DFT results

α-Ga₂O₃ (R-3c) doped with Ti on 3.12% of the Ga sites (1.3×10²¹ cm⁻³), periodic array of neutral dopants, at the undoped r2SCAN lattice, site symmetry 1, no spin-orbit coupling
functional: r2SCAN
remark: not checked against measurements; another form is close in energy, and other methods may prefer it; dopant states pin the Fermi level, so the carrier count is an estimate
Fermi level above the conduction band edge (undoped host with as many electrons in rigid bands): 0.161 eV
density of states at the Fermi level (undoped host with as many electrons in rigid bands): 3.8e+20 per eV per cm³

reaction TiCpCl3* + H* → TiCl3* + CpH* on Si/Ti-terminated C54-TiSi2(131) (axes a < b < c)
functional: r²SCAN+rVV10//rev-vdW-DF2
remark: this method puts whole depositions too far uphill
reaction energy (each species adsorbed separately): -0.80 eV

bcc Mo Σ17(530)/[001] symmetric tilt GB with Mn solute atoms, substituting for Mo, 3.46 solute atoms per nm²
functional: PBEsol + Landauer transport
remark: the same calculation in r2SCAN missed its lab check on pure metals' clean boundaries; what a magnetic solute adds depends strongly on the functional; the functionals differ on the solute's moment; may not be converged; its magnetic state is unsure
specific resistance added to the clean boundary's: -0.058 fΩ m²
specific resistance: 0.754 fΩ m²
mean electron reflection probability: 48.3 %
Landauer conductance per area: 0.6403 ×10¹⁵ S/m²

solid AgCl [Fm-3m], etch reaction AgCl(s) + pyridine(g) → AgCl(py)(g) (py = pyridine)
functional: r²SCAN+rVV10
overall reaction energy per atom removed: 0.94 eV